DFT results

Ga3Te2Se, neutral vacant Ga site (VGa) (site 6 of 6) in a sheet, cell size N_atoms = 36 by DFT-PBEsol (remark: doubtful) => net spin moment of the cell 0.990 μB, largest spin moment on one atom 0.126 μB
CeCo2Si2 (I4/mmm), (100) surface, 5.8 Å film by DFT-PBEsol => mean distance to the nearest neighbour 2.365 Å, distance between the film's outermost nuclei 4.020 Å, shortest distance between two atoms 2.163 Å
ZnCd2MgTe4 (I-4) by DFT (LDA) => hole mass (harmonic mean over directions) 0.215 m_e, shear modulus (Hill average) 16.67 GPa, Young's modulus (Hill average) 44.70 GPa, elastic constant C11 60.24 GPa, elastic constant C12 39.94 GPa, elastic constant C13 39.86 GPa
HfSiC2 (R3m), (11-20) surface plane, 6.6 Å thick film by HSE06@PBE => electron affinity 2.61 eV
WSSe (P-3m1), sheet, 4 layers by DFT (LDA) => ionization potential 5.40 eV
ScB2N3 (C2/m) by DFT-PBE => lattice constant a 12.21 Å, lattice constant b 2.608 Å, lattice constant c 7.716 Å, density 3.292 g/cm³, mean distance to the nearest neighbour 1.583 Å, β of the conventional cell 117.0 °
Mg3CaLiB3N6 (R-3m) by DFT-PBEsol => highest zone-centre vibration of the computed cell 1815 cm⁻¹
rorisite (CaFCl) (P4/nmm) by DFT (r2SCAN) => shear modulus (Hill average) 28.77 GPa, Young's modulus (Hill average) 73.67 GPa, elastic constant C11 110.8 GPa, elastic constant C12 35.01 GPa, elastic constant C13 44.09 GPa, elastic constant C33 57.86 GPa
Nb3Ti7Si6 (P-62m), Sc-for-Ti substitution (ScTi) (15-fold site), 1 out of 14 by PET-OMat-S (machine-learned potential) => substitution energy 0.05 eV
Ruddlesden–Popper Zr2Ba3O7, Cl-for-O substitution (ClO) (site 2 of 3), 7.14% Cl doping by DFT-PBEsol => calculated widest gap near the Fermi level 3.233 eV, calculated gap between filled and empty levels 0.000 eV
zinc-blende GaN (F-43m), (110) surface plane, 9.7 Å thick film by DFT-PBE => calculated band gap 1.45 eV [experimental value: bulk GaN (zincblende, F-43m): band gap = 3.3 eV (0 K, direct)]
TiZrPb2O6 (I4mm), Bi-for-Pb substitution (BiPb), 12.5% Bi doping by DFT-PBE => lattice constant a 5.726 Å, lattice constant c 8.577 Å, mean distance from the doped site to its 4 nearest neighbours 2.310 Å, change in volume per atom -0.095 %